First-principles data

Zn2Cd2SeTe3 (space group R3m), 2 + 2 superlattice by DFT-LDA → electron band mass 0.05 mₑ
Cu₂C₂N₂SeS (space group Pm, No. 6), (1+1) SL by HSE06 hybrid DFT → electron band mass 0.49 mₑ
AgScS2 (space group I-42d) by HSE06 hybrid DFT → electron band mass 0.85 mₑ
wurtzite-derived Mg₂SbN₃ (space group Cmc2₁, No. 36) by r2SCAN meta-GGA → electron band mass 0.23 mₑ
BaHOBr (space group P6₃mc, No. 186) by PBEsol+D3(BJ) → electron band mass 0.37 mₑ
K2ZnCdF6 (space group P4/mmm), 1 + 1 superlattice by mBJ → electron band mass 0.59 mₑ
Sn3Pb3SeSTe4 (space group Pm), 1 + 1 superlattice by r2SCAN meta-GGA → electron band mass 0.15 mₑ
InSe (space group Pnnm, No. 58) by DFT (PBEsol) (remark: doubtful: it relaxed to a cell whose proportions differ from the given one's by over 8%) → electron band mass 0.15 mₑ [observed: InSe (phase not stated): electron mass 0.143 m_e]
BaMgSbH (space group P4/nmm, No. 129) by GLLB-SC → electron band mass 0.45 mₑ
Na₂Sr₂ZnHgBi₂ (space group P4̄m2, No. 115), (2+2) SL by r2SCAN meta-GGA → electron band mass 0.21 mₑ
CsSbS₂ (space group R3m, No. 160) by DFT (PBEsol) → electron band mass 0.22 mₑ
ScAlTe3 (space group Imm2), 1 + 1 superlattice by MS1 (remark: doubtful) → electron band mass 1.58 mₑ
Sr₂Li₂BiSbTe₆ (space group Pm, No. 6), (1+1) SL by DFT (PBEsol) → electron band mass 0.18 mₑ
K6OSeS (space group P3m1), 1 + 1 superlattice by DFT (PBEsol) → electron band mass 0.31 mₑ
HfZrSn₂S₈ (space group P2/m, No. 10), (1+1) SL by r²SCAN+D3(BJ) → electron band mass 0.44 mₑ
Rh₂BiSbS₂ (space group P2₁, No. 4), (2+2) SL by r2SCAN meta-GGA → electron band mass 0.35 mₑ
FrKAg2Te2 (space group P-3m1) by MS-B86bl → electron band mass 0.07 mₑ
SnPbMg2Se2Te2 (space group P3m1), 2 + 2 superlattice by r2SCAN meta-GGA (remark: doubtful) → electron band mass 0.41 mₑ
Na₂SrCaSb₂ (space group P4̄m2, No. 115), (1+1) SL by HSE06 hybrid DFT (remark: doubtful) → electron band mass 0.56 mₑ
tetragonal rutile SnO₂ by HSE06 hybrid DFT → electron band mass 0.23 mₑ [observed: electron mass 0.3 m_e (density-of-states)]
MgGa₂Se₄ (space group P4̄2m, No. 111) by r2SCAN meta-GGA → electron band mass 0.18 mₑ
Rh2PtTi2Al2 (space group P21/m), 2 + 2 superlattice by HISS+SOC → electron band mass 2.18 mₑ
Zn₂Cd₂S₂SeTe (space group P4̄, No. 81), (2+2) SL by revTPSS → electron band mass 0.11 mₑ
chalcopyrite ZnSiSb₂ by DFT (PBEsol) (remark: doubtful) → electron band mass 0.14 mₑ